1. Si3≡C• dangling bond near the Al2O3/4H-SiC(0001) interface, in the 4H-SiC, 1.1 Å away from interface 2 with Al2O3, C face (000-1): hybrid DFT (HSE06) (remark: one site in one model; this method failed its lab check; includes rebonding) vertical 0 → -1 trap level referenced to the VBM of 4H-SiC 2.15 eV, reorganization energy in the final charge state, q = 0 → -1 0.88 eV, vertical -1 → 0 trap level referenced to the VBM of 4H-SiC 0.18 eV, reorganization energy in the final charge state, q = -1 → 0 1.09 eV, ΔQ (0/-1) 4.2 amu^½ Å